DFT results

- zinc-blende gallium nitride: DFT (r2SCAN) density 6.11 g/cm³, energy above competing phases 7 meV/atom, cohesive energy 4.46 eV/atom [experiment: density 6.095 g/cm³ (zincblende); GaN (wurtzite, P63mc): cohesive energy 4.48 eV per atom]
- La3Si in Pnma, no. 62: DFT (PBEsol) density 6.24 g/cm³, energy above competing phases 24 meV/atom, states at Fermi level 1.12 per eV per atom
- Al31VO48 in R3, no. 146: DFT (r2SCAN) density 4.02 g/cm³, energy above competing phases 7 meV/atom, cohesive energy 6.44 eV/atom
- Ag8Cu8Zn8Sn7WSe32 in I-4: r2SCAN+rVV10 density 5.85 g/cm³, energy above competing phases 58 meV/atom, cohesive energy 3.38 eV/atom
- Zr2WSi2 in P4/mbm, no. 127: DFT (r2SCAN) density 8.24 g/cm³, energy above competing phases 28 meV/atom, cohesive energy 6.51 eV/atom, states at Fermi level 0.29 per eV per atom
- cubic Ca2Sn in Fm-3m: DFT (r2SCAN) density 3.08 g/cm³, energy above competing phases 12 meV/atom, cohesive energy 3.23 eV/atom [experiment: Ca2Sn (Pnma): density 3.47 g/cm³ (single crystal, 273 K)]
- ZrFe2P2 in I4/mmm: DFT (r2SCAN) density 6.98 g/cm³, energy above competing phases 46 meV/atom, cohesive energy 5.15 eV/atom, states at Fermi level 0.36 per eV per atom
- Zr10In3Bi3 in P-62m, no. 189: DFT (r2SCAN) density 8.38 g/cm³, energy above competing phases -18 meV/atom, cohesive energy 4.86 eV/atom, states at Fermi level 0.54 per eV per atom
- Fe2Ga5 in P4/mbm, no. 127: DFT (r2SCAN) density 7.53 g/cm³, energy above competing phases 63 meV/atom, cohesive energy 3.40 eV/atom, states at Fermi level 0.30 per eV per atom
- Zr30Sn18Si5Sb in R-3m, no. 166: DFT (r2SCAN) density 7.35 g/cm³, energy above competing phases 2 meV/atom, cohesive energy 5.49 eV/atom, states at Fermi level 0.46 per eV per atom
- La10Sn4O3 in I4/mmm: r2SCAN+rVV10 density 6.89 g/cm³, energy above competing phases 24 meV/atom, cohesive energy 5.43 eV/atom, states at Fermi level 0.85 per eV per atom
- YHfN2 in R-3m, no. 166: DFT (LDA) density 9.93 g/cm³, energy above competing phases -19 meV/atom, states at Fermi level 0.21 per eV per atom
- Ag2BiCuO4 in P1, no. 1: DFT (r2SCAN) density 8.02 g/cm³, energy above competing phases 88 meV/atom, cohesive energy 3.49 eV/atom
- PbNb15N20 in Cm, no. 8: DFT (r2SCAN) density 7.42 g/cm³, energy above competing phases 151 meV/atom, cohesive energy 6.45 eV/atom, states at Fermi level 0.19 per eV per atom
- ThSc2 in R-3m, no. 166: DFT (r2SCAN) density 6.58 g/cm³, energy above competing phases 31 meV/atom, cohesive energy 4.63 eV/atom, states at Fermi level 1.34 per eV per atom
- CsCu(SO4)2 in C2/m, no. 12: r2SCAN+U density 3.63 g/cm³, energy above competing phases 44 meV/atom
- Hg2SeS in P-4m2, no. 115: DFT (r2SCAN) density 7.67 g/cm³, energy above competing phases 24 meV/atom, cohesive energy 1.82 eV/atom, states at Fermi level 0.01 per eV per atom
- SrSn in Cmcm, no. 63: r2SCAN+rVV10 density 4.99 g/cm³, energy above competing phases -76 meV/atom, cohesive energy 3.52 eV/atom, states at Fermi level 0.38 per eV per atom [experiment: density 5.02 g/cm³ (CrB type, X-ray diffraction)]
- Cd3BeS4 in I-42m, no. 121: r2SCAN+rVV10 density 4.52 g/cm³, energy above competing phases 26 meV/atom, cohesive energy 3.38 eV/atom
- Na2Au in I4/mcm, no. 140: DFT (r2SCAN) density 5.40 g/cm³, energy above competing phases -13 meV/atom, cohesive energy 2.14 eV/atom, states at Fermi level 0.29 per eV per atom
- MgZr3N in Pmn21, no. 31: DFT (r2SCAN) density 5.50 g/cm³, energy above competing phases 153 meV/atom, cohesive energy 5.40 eV/atom, states at Fermi level 0.68 per eV per atom
- potassium yttrium pyrophosphate in P21/m, no. 11: DFT (r2SCAN) density 2.97 g/cm³, energy above competing phases 2 meV/atom, cohesive energy 5.79 eV/atom
- Li2SnI6 in P-31m: r2SCAN+rVV10 density 4.77 g/cm³, energy above competing phases 7 meV/atom, cohesive energy 2.54 eV/atom
- Sr2TaN3 in C2/c, no. 15: DFT (r2SCAN) density 6.20 g/cm³, energy above competing phases -156 meV/atom, cohesive energy 5.68 eV/atom